DFT results

The reaction SiH2(g) → SiH2* (addition to dangling bonds; the Si atom bridges the two sites) at two neighbouring rebonded atoms at a step's foot (bare Si and bare Si) on Si(001)-(2×1):H surface with SB steps of the rebonded type, bare only at the reaction site (4.73 nm² surface cell) was studied in r2SCAN+rVV10, where its smaller of the two new Si–Si bond distances in the product structure equals 2.41 Å and its Si–Si interatomic distance in the product geometry, longer of the two new bonds equals 2.41 Å.